| crystal | symmetry | case | functional | result |
|---|---|---|---|---|
| Zr₂O | P3̄1m | - | r2SCAN | phonon-limited electrical resistivity at 300 K in the lowest-resistivity direction 26.88 μΩ·cm; ρ_max/ρ_min over crystal directions 2.59; ρ_ph(77 K) from Ziman's formula with r2SCAN 5.94 μΩ·cm; temperature coefficient of resistivity (TCR) due to electron-phonon scattering at 300 K, calculated with r2SCAN 0.381 % per K; Drude relaxation time at 300 K (r2SCAN) 16.7 fs; plasma energy ħω_p (r2SCAN) 2.54 eV |
| HfCdO₃ | Pnma | temperature: 300 | Boltzmann equation in PET-MAD, on a structure that the potential relaxed and DFT didn't | directionally averaged lattice contribution to the thermal conductivity at 300 K (MLFF + BTE) 4.19 W m⁻¹ K⁻¹; lattice thermal conductivity along the most conductive direction at 300 K from the Boltzmann transport equation with a machine-learned potential 4.50 W m⁻¹ K⁻¹; MLIP-BTE phonon thermal conductivity at 300 K, minimised over all directions 3.65 W m⁻¹ K⁻¹; anisotropy factor κ_lat(max)/κ_lat(min) at T = 300 K from the BTE with MLIP force constants 1.23; Tr(κ_L)/3 of the isotope-pure crystal at 300 K from the phonon Boltzmann equation with an ML interatomic potential 4.21 W m⁻¹ K⁻¹; mode-averaged relative phonon linewidth ⟨Γ/ω⟩ (MLFF + BTE, 300 K) 2.78 % |
| Pt₆PbNaO₈(211) surface | Pm3̄ | - | PBEsol | γ_surf 1.15 J/m2 |
| InNaSb₄ | F222 | - | HSE06 | computed band-gap energy 1.38 eV |
| SrMnC₂O₆ | R3̄c | - | r2SCAN+U | volumetric mass density 3.58 g/cm^3; energy above the convex hull of competing phases 21 meV per atom |
| CuGe₂O₅ | Pmma | - | r2SCAN | formation energy per atom -1.49 eV atom⁻¹ |
| Pd₃LiH₄ | Pm3̄m | - | r2SCAN | magnetic moment per atom 0.00 μB per atom |
| V₄CAs₃(101̄1) surface | P6₃/mmc | - | PBEsol | γ_surf 2.12 J/m2 |
| CdCsBr₂Cl | P4/mmm | - | r2SCAN | shear elastic modulus 15 GPa; Young's modulus 39 GPa |
| Rb2TiMo3O12 | C2 | - | r2SCAN | shear elastic modulus 9 GPa; Young's modulus 22 GPa |
| PaSr₂P₃ | C2/m | no spin | r2SCAN+rVV10 | formation energy per atom -1.42 eV atom⁻¹ |
| BeSi₃As₂ | I4̄m2 | - | DD-RSH-CAM with spin-orbit coupling | computed band-gap energy 1.03 eV |